Simulation summary

Compound	Space group	Case	Theory	Remark	Result
LiMgP	P4/nmm	-	DFT (r2SCAN)	-	theoretical minimum vertical band gap 1.585 eV
TiTaNbHfC₄	P1̄	-	DFT (r2SCAN)	-	length of lattice vector a 5.484 Å; unit-cell edge length b 6.333 Å; lattice constant c 6.334 Å; calculated density 10.13 g/cc; average nearest-neighbor distance 2.220 Å; d_min(Hf–first shell) 2.269 Å
Ni₂SmSb₂	I4/mmm	-	BEEF-vdW	not the ground state	theoretical Eg 0.0 eV
MgCdZn2O4	Cmmm	-	EV93	doubtful	hole effective mass mh* harmonically averaged over directions 0.863 m0
BiZrSr₂O₆	P2₁/c	+1.5% uniaxial strain parallel to [010]	optPBE-vdW	-	average DOS within approximately ±0.4 eV of the Fermi level 0.211 states/eV per atom
Mo₃Se₄Te₂	P3m1	-	r2SCAN+D3(BJ)	-	V/N 23 Å³ per atom
AlPt₂Ti	P4/mmm	-	EAM (force field)	doubtful: it relaxed to a cell whose proportions differ from the given one's by over 8%	C44 60.75 GPa; VRH Poisson's ratio 0.381; isotropic aggregate VP 4.421 km/s; polycrystalline transverse sound velocity 1.937 km/s; ΘD (elastic) 260.8 K
Zr2Ir2Al3Ga	Cm	+1% biaxial strain in the (010) plane	DFT (PBEsol)	-	average DOS within approximately ±0.2 eV of the Fermi level 0.477 states/eV per atom; total energy per atom referenced to zero strain 2.069 meV atom⁻¹; mean biaxial stress (tension positive) 1.914 GPa